First-principles data

With DD-RSH-CAM, we obtain for the Ta interstitial (Taᵢ) in cristobalite-like germanium diselenide (space group I-42d) (remark: a lower state may be missing; spin-orbit coupling matters here, and is left out; less sure for a partly filled d or f shell; this method missed its lab check) a (+3/+2) charge transition level above the VBM of 0.61 eV, a (+3/+2) charge transition level below the CBM of 2.24 eV, a (0/-2) charge transition level above the VBM of 1.93 eV and a (0/-2) charge transition level below the CBM of 0.92 eV.

Calculations on an O atom (neighbours Zn at 2.05 Å (which has 4 O), In at 2.09 Å (4 O), In at 2.11 Å (5 O); 2.55 Å from the defect) at an O vacancy holding two H (charge 0; as two H on metals; the missing O was bonded to 2 In and 1 Zn; nearest metals Zn at 1.8 Å, In at 1.9 Å, In at 2.4 Å, In at 3.1 Å and Zn at 3.6 Å) in amorphous In-Zn-O with In:Zn = 1:2 with DFT-r2SCAN (remark: not checked against measurements; a learned potential made the glass; with the core hole its sign may differ) yield an initial-state O 1s core-level binding energy shift relative to the O average in the defect-free film of 0.46 eV and a defect-induced initial-state shift in the O 1s binding energy of the same atom of 0.61 eV.

With G₀W₀@r2SCAN + r2SCAN relaxation energies, we obtain for a Sn atom occupying a Mg lattice site (Sn_Mg) in ordered Mg₀.₅Zn₀.₅O (space group Pmc2₁) (ordered alloy) (remark: a charge may not be stable; the host's gap may be too narrow; not converged with the cell's size; not checked against measurements) a (+1/0) charge transition level above the VBM of 3.43 eV.

With DFT-HSE06, we obtain for an O vacancy near the interface of SiO2 on Si3N4 (model 2) (site in the amorphous SiO₂ film, 5.4 Å off interface 1, CN = 2 (Si)) (remark: one site in one model; shallow levels aren't counted; its rebonding leaves an atom further out short of a bond) an equilibrium trap charge state with EF at Ev of a-Si₃N₄ of 2 e and an equilibrium defect charge in the n-type limit, EF = EC of amorphous Si₃N₄ of 0.00 e.